Simulation summary

Crystal, System, Theory, Remark, s contribution to the local spin moment in the PAW sphere [electrons], p-electron spin moment of the atom within its PAW sphere [electrons]
amorphous InGaZnO4 of low density (4.75 g/cm³), "O atom (neighbours In at 2.00 Å (which has 4 O), In at 2.02 Å (4 O); 1.95 Å from the defect) with the most spin in its sphere at an O vacancy holding one H (charge 0; as H on metal; the missing O was bonded to 3 In; nearest metals In at 2.2 Å, In at 2.3 Å, In at 2.4 Å, Zn at 3.2 Å and In at 3.7 Å)", r2SCAN meta-GGA, a learned potential made the glass; it may ionize in a larger cell; this form is never the stable one in HSE06, 0.005, 0.182